According to MEAM (force field), the (0 1 0) surface plane of orthorhombic FeCo (Cmmm, orthorhombic) (film thickness 8.0 Å) has a surface energy of 2.24 J/m2.